DFT results

Q: What does PBEsol on HSE06 geometries give for nitrogen substituting for oxygen complexed with tin substituting for hafnium (N_O–Sn_Hf) in monoclinic hafnium dioxide (space group P2₁/c) (charge 0, spin 1/2, on the O site with 3 Hf at a mean 2.08 Å, about C1 symmetry, nucleus: Sn with 5 O at 2.03 to 2.15 Å and 1 N at 2.06 Å, part of the defect, 2.06 Å from the atom with the most spin) (remark: this charge is never the stable one)?
A: The Voronoi atomic spin population ρ is -0.002 electrons.

Task: estimate the HSE06 result for a vacancy of Si next to interstitial Li in diamond cubic Si (space group Fd-3m) (charge +1, spin 1, about C3v symmetry, nucleus: Si with 4 Si at 2.36 to 2.37 Å, 3.69 Å from the atom with the most spin, mean of 3 alike).
Answer: Voronoi atomic spin population ρ 0.037 electrons, Ns↑ − Ns↓ in the atom's PAW sphere 0.003 electrons, spin-up minus spin-down p occupation in the atom's PAW sphere 0.014 electrons and d-projected spin magnetization within the atom's PAW sphere 0.001 electrons

Task: estimate the r2SCAN on HSE06 geometries result for gallium substituting for silicon complexed with sulfur substituting for carbon (Ga_Si–S_C) in 4H-carborundum (4H polytype, charge 0, spin 1/2, on the hexagonal site of C and the hexagonal site of Si, about C1 symmetry, nucleus: Si with 3 C at 1.84 Å and 1 S at 2.17 Å, 3.62 Å from the atom with the most spin) (remark: may not be the lowest state of this charge; the cell is far too small for this state; sensitive to the k-mesh).
Answer: Voronoi atomic spin population ρ 0.074 electrons